Calculated properties

r2SCAN on r2SCAN+rVV10 geometries gives a C atom (in C3H8AlO2; bonded to 3 H and C; one of 2 alike) of the adsorbed product of the step O-AlMe(OiPr)* + H2O → O-Al(OH)(OiPr)* + CH4 (earlier: AlMe2(OiPr) monomer binds at O-H and loses Me as CH4) on monoclinic HfO2(-111) hydroxylated to 2.3 bridged and 2.3 terminal OH groups/nm² (adsorbed at a surface density of 0.76 × 10¹⁴ per cm²) (remark: the product may have lower forms) a ground-state q_Bader(C) of 0.00 e, a QTAIM charge of C in the presence of the core hole, including the hole's charge of -1.11 e, a number of electrons gained by the adsorbate on core-hole formation from Bader analysis, which overestimates the charge transfer of 0.10 and an initial-state C 1s CLS range over like atoms (max − min) of 0.23 eV.